| Crystal | Symmetry | Functional | Result |
|---|---|---|---|
| Ni5Pt6Ga | Immm | DFT-r2SCAN | volume per atom 13.3 Å³ per atom |
| PbLaFe2O6 | Imm2 | DFT-HSE06 | highest Fe on-site moment magnitude within atom-centered spheres 3.80 μB; highest O on-site moment magnitude within atom-centered spheres 0.14 μB |
| Na3ScU2N6 | C2/m | DFT-r2SCAN | number of electrons in occupied 3d states per Sc atom 1.4; mean energy of the filled scandium 3d states measured from the valence band edge -2.05 eV; number of electrons in occupied 6d states per U atom 2.0; mean energy of the filled uranium 6d states measured from the valence band edge -2.97 eV; number of electrons in occupied 5f states per U atom 2.6; mean energy of the filled uranium 5f states measured from the valence band edge -1.46 eV |
| Zr4CoPt | P4/mcc | DFT-r2SCAN | magnetization M 0.00 Bohr magnetons per atom |
| TaFe2Ru | F-43m | DFT-r2SCAN | bare conduction-electron plasma energy Ep 2.80 eV; lowest bulk plasmon energy 16.29 eV; solar energy absorption of an opaque layer 40 %; fraction of daylight transmitted by a 10-nm-thick film 18 %; mean ε2 over 800–2500 nm (interband only, no Drude term) 53 |
| ScCo2CP | Cmcm | DFT-r2SCAN | volume per atom 11.5 Å³ per atom |
| Hf10Ge7 | P-31m | DFT-r2SCAN | mean Bader basin volume V_Bader of Hf 15.7 Å3; mean Bader basin volume V_Bader of Ge 23.0 Å3 |
| Ni6Sb | R-3m | DFT-r2SCAN | bare conduction-electron plasma energy Ep 3.83 eV; smallest principal value of unscreened ħω_p 2.87 eV; lowest bulk plasmon energy 15.03 eV; −Re(ε)/Im(ε) at a wavelength of 633 nm 0.27; solar energy absorption of an opaque layer 37 %; fraction of daylight transmitted by a 10-nm-thick film 28 % |
| Bi2SnTe4 | R-3m | r2SCAN+rVV10 | electron effective mass mn* (density of states) 0.33 m0; electron effective density of states (Nc) at 300 K 4.7e+18 per cm³; energy of the next conduction band above the lowest one 0.17 eV; mh* 0.23 m0; mh* (DOS) 0.79 m0; effective density of states in the valence band at 300 K 1.7e+19 per cm³ |
| Na2Ba3(CN2)4 | P21/c | r2SCAN + spin-orbit coupling | VB spin splitting 0.00 meV; valence-band spin-splitting strength αv 0.00 eV Å; conduction-band spin splitting 0.00 meV; k-linear conduction-band spin-splitting coefficient 0.00 eV Å |
| Ta6Rh5Pd | Immm | DFT-r2SCAN | number of electrons in occupied 5d states per Ta atom 3.9; centroid of the occupied Ta 5d PDOS (EF = 0) -2.61 eV; number of electrons in occupied 4d states per Rh atom 8.2; centroid of the occupied Rh 4d PDOS (EF = 0) -3.16 eV; number of electrons in occupied 4d states per Pd atom 9.1; centroid of the occupied Pd 4d PDOS (EF = 0) -4.06 eV |
| Li2CdZnP2 | R3m | DFT-r2SCAN | number of electrons in occupied 4d states per Cd atom 10; mean energy of the filled cadmium 4d states measured from the valence band edge -8.82 eV; number of electrons in occupied 3d states per Zn atom 10; mean energy of the filled zinc 3d states measured from the valence band edge -7.14 eV; number of electrons in occupied 3p states per P atom 4.8; mean energy of the filled phosphorus 3p states measured from the valence band edge -2.65 eV |
| BaPtBiSb | Cmcm | r2SCAN+rVV10 | number of electrons in occupied 6p states per Bi atom 3.8; centroid of the occupied Bi 6p PDOS (EF = 0) -2.62 eV; number of electrons in occupied 5s states per Sb atom 1.7; centroid of the occupied Sb 5s PDOS (EF = 0) -9.73 eV; number of electrons in occupied 5p states per Sb atom 3.6; centroid of the occupied Sb 5p PDOS (EF = 0) -3.66 eV |
| Cu6Ga6Sn | Immm | DFT-r2SCAN | bare conduction-electron plasma energy Ep 6.80 eV; smallest principal value of unscreened ħω_p 6.64 eV; lowest bulk plasmon energy 14.71 eV; −Re(ε)/Im(ε) at a wavelength of 633 nm 0.79; solar energy absorption of an opaque layer 21 %; fraction of daylight transmitted by a 10-nm-thick film 12 % |
| Ca3Ag2Zn2Sb4 | P-3m1 | r2SCAN+rVV10 | number of electrons in occupied 4d states per Ag atom 9.9; centroid of the occupied Ag 4d PDOS (EF = 0) -5.57 eV; number of electrons in occupied 3d states per Zn atom 10; centroid of the occupied Zn 3d PDOS (EF = 0) -8.01 eV; number of electrons in occupied 5s states per Sb atom 1.8; centroid of the occupied Sb 5s PDOS (EF = 0) -9.94 eV |
| Gd9Bi5O5 | P4/n | DFT-r2SCAN | normalized volume derivative of the magnetic moment, (V/M)(dM/dV) 0.01; B 74.9 GPa |
| ZrVSi | I4/mmm | DFT-r2SCAN | mean ε2 over 800–2500 nm (interband only, no Drude term) 32 |
| V3Mo3Al2 | R32 | DFT-r2SCAN | reflectance at 450 nm 58 %; reflectance at 550 nm 59 %; reflectance at 633 nm 59 %; reflectance at 650 nm 59 % |
| ordered AgI0.5Cl0.5 | I-42d | DFT-HSE06 | calculated minimum direct energy gap 2.53 eV; calculated band gap with SOC 2.38 eV; calculated lowest direct bandgap including spin-orbit interaction 2.38 eV |
| Cu6ZnO8 | Fm-3m | DFT-r2SCAN | reflectance at 450 nm 32 %; reflectance at 550 nm 28 %; reflectance at 633 nm 26 %; reflectance at 650 nm 27 % |
| Mg6IrGa2 | P-62m | DFT-r2SCAN | Mg–Ir nearest-neighbor distance 2.65 angstrom; Mg–Ga nearest-neighbor distance 2.88 angstrom |
| Ba2Mg3Ga2 | C2/m | DFT-r2SCAN | mean Bader basin volume V_Bader of Ba 32.2 Å3; mean Bader basin volume V_Bader of Mg 13.9 Å3; mean Bader basin volume V_Bader of Ga 52.7 Å3 |
| La3Cu3Ga8 | Immm | DFT-r2SCAN | plasma frequency ωp 2.56 eV; Fermi-surface rms average of vF 4.71 ×10⁵ m/s; product of electrical resistivity ρ and carrier mean free path λ 38.7 ×10⁻¹⁶ Ω m²; ħω_p,min 2.20 eV; maximum Drude plasma frequency 2.78 eV; ρλ along the most favorable axis 32.1 ×10⁻¹⁶ Ω m² |
| Ti2Fe2Ni2GaAl | P-4m2 | DFT-r2SCAN | reflectance at 450 nm 49 %; reflectance at 550 nm 50 %; reflectance at 633 nm 49 %; reflectance at 650 nm 50 % |